Computed values

H4CdZnO4 (P2/m) was studied in r²SCAN+D3(BJ), where its mean electron effective mass equals 0.34 m_e. Sn3GeO8 (I-42m) was studied in DFT (PBE), where its highest zone-centre vibration of the computed cell equals 717.1 cm⁻¹. The (11-20) surface of Hg2AsI (R3m) (4.5 Å film) was studied in DFT-LDA, where its mean distance to the nearest neighbour equals 2.583 Å, its distance between the film's outermost nuclei equals 3.205 Å and its shortest distance between two atoms equals 2.501 Å. A (0001)-oriented surface of ilmenite-type cadmium metastannate (5.0 Å slab) was studied in vdW-DF2, where its ionization energy equals 6.29 eV.